DFT results

Task: estimate the DFT (PBE) result for TaCrAlC [P63mc, no. 186].
Answer: DOS within ~0.2 eV of E_F 0.574 states/eV per atom

Q: What does GFN1-xTB (tight binding) give for Al2PAs [R3m, no. 160] (under 4 GPa)?
A: The atomic volume is 20.4 Å³/atom.

Q: What does DFT (PBEsol) give for MnZn3 [Pm-3m, no. 221] (remark: not the ground state)?
A: The frequency of the lowest Γ-point optical mode (negative values denote imaginary frequencies) is 155.4 cm⁻¹.

Task: estimate the PBEsol+D3 result for Mg2CdZnO4 [Pm] (+2% biaxial strain in the (001) plane, other dimensions held).
Answer: theoretical electronic band gap 1.11 eV

Task: estimate the PET-MAD-S 1.6 (machine-learned potential) result for Cu2PF [P-4m2].
Answer: atomic volume 13.9 Å³/atom

Task: estimate the DFT (PBE) result for Ho2MnSi3 [P6/mmm, no. 191].
Answer: unit cell dimension a 8.148 Å and c 3.891 Å

Task: estimate the DFT (PBE) result for Cd2SeTe [P-4m2, no. 115].
Answer: hole effective mass m_h* harmonically averaged over directions 0.119 m0

Task: estimate the DFT (PBEsol) result for cubic ReO3 [Pm-3m, no. 221].
Answer: frequency of the lowest Γ-point optical mode (negative values denote imaginary frequencies) 362.8 cm⁻¹

Task: estimate the TPSS result for LaNbO4 [P-4m2, no. 115].
Answer: hole effective mass m_h* harmonically averaged over directions 9.181 m0

Q: What does DFT (PBEsol) give for YVO3 [P63/mmc, no. 194]?
A: The DOS within ~0.2 eV of E_F is 0.342 states/eV per atom, the spin polarization around the Fermi energy is 54.51 %, the largest on-site spin moment is 1.570 μB and the E − E(Pnma) is 105.9 meV per atom.
Experimentally, YVO3 (phase not stated) has an ordered moment of 1 μB (for V, C-type phase between 77 and 116 K, noncollinear, neutron scattering).

Q: What does MS2 give for a 2D form of TiReSe4?
A: The work function Φ is 5.40 eV.

Task: estimate the GW (G0W0 from PBE) result for GaAlPSb [P3m1, no. 156].
Answer: theoretical electronic band gap 0.76 eV